Simulation summary

Within harmonic transition-state theory on rev-vdW-DF2, HCOOH* → COOH* + H*, Ru(10-15), 1.2 chd nm⁻² precoverage (1.69 nm² cell, chd: 1,3-cyclohexadiene) (remark: this method missed its lab check on clean surfaces' barriers; any barrier to entering the layer is left out; the saddle is mainly another motion than the bond's breaking) is found to have a log10 of the reaction probability per collision from the gas (300 °C, if the layer doesn't block it) of 0.0.

Within harmonic transition-state theory on r2SCAN+rVV10//rev-vdW-DF2, the reaction Rh(C2H4)2(acac)* → Rh(CH3C(O)CHC(CH2)O)(C2H4)2* + H* on Rh(111) precovered with 6.4 CH3 per nm² (1.57 nm² cell, acac: acetylacetonate) (remark: the same calculation in rev-vdW-DF2 missed its lab check on clean surfaces' barriers; the barrier may be too high, as the path starts above the reactants' lowest state; any barrier to entering the layer is left out; the slab's lower magnetic state isn't used; may be too fast, as any rise to the separated fragments isn't counted) is found to have a log10 of the reaction probability per collision from the gas (300 °C, if the layer doesn't block it) of -3.7.

Within harmonic transition-state theory on optB88-vdW//rev-vdW-DF2, MoO2Br2* dissociation to MoOBr2* + O* on CO/Mo(110) with 10.7 CO species/nm² (1.12 nm² surface supercell) (remark: the same calculation in rev-vdW-DF2 missed its lab check on clean surfaces' barriers; the saddle has no imaginary mode on a rigid slab; any barrier to entering the layer is left out; may be too fast, as any rise to the separated fragments isn't counted; further bonds break past the saddle) is found to have a log10 of the reaction probability per collision from the gas (300 °C, if the layer doesn't block it) of -2.7.